Computed values

In<sub>3</sub>Ga<sub>2</sub>As<sub>5</sub> (Imm2) by PET-MAD-S 1.6 (machine-learned potential) → V/N 26.1 Å^3/atom
MgCdZn<sub>2</sub>Se<sub>4</sub> (R3m) by MACE-MPA-0 (machine-learned potential) → V/N 26.2 Å^3/atom